DFT results

r²SCAN predicts that PtNiGe(1 0 0) surface [Pmmn] (4.2 Å film) (remark: doubtful) has a DOS near EF (about ±0.2 eV) of 0.551 states/eV per atom. LDA predicts that the Zr_Hf defect in C14 HfAl2 [P63/mmc] (1 in 12) has a DOS near EF (about ±0.4 eV) of 0.364 states/eV per atom. r²SCAN gives a (0001) film of Fe (about 10 Å thick, with Co for the outermost Fe) (remark: doubtful) a work function of 5.14 eV. MACE-MPA-0+D3(BJ) (machine-learned potential) predicts that SiGeCO6 [P2] (remark: doubtful: the cell and its end members may not have kept one structure) has a Si2GeO6–GeC2O6 mixing energy (C222 endmembers as reference) of -4.043 meV/atom.